| compound | space group | method | average volume per atom [Å^3/atom] |
|---|---|---|---|
| Nb5B2As | I4/mcm | DFT (r2SCAN) | 14.3 |